1. tetragonal Ca4BiAs (space group I4mm): PET-OMAD-S (machine-learned potential) lowest Γ-point phonon frequency excluding acoustic modes (imaginary reported as negative) 68.64 cm-1